DFT results

| formula | space group | system | functional | remark | result |
|---|---|---|---|---|---|
| In8P5As2Sb | Amm2 | neutral P-on-In antisite (site 4 of 4), 32-atom cell, from the pure elements | SOGGA11 | doubtful: it includes the strain energy of another functional's geometry | E_form 1.95 eV |
| monoclinic ordered Sn0.375Ge0.5625Si0.0625 | Cm | neutral tin monovacancy (site 1 of 6), supercell of 32 atoms | r2SCAN | - | maximum atomic displacement in the host lattice 2.400 angstrom |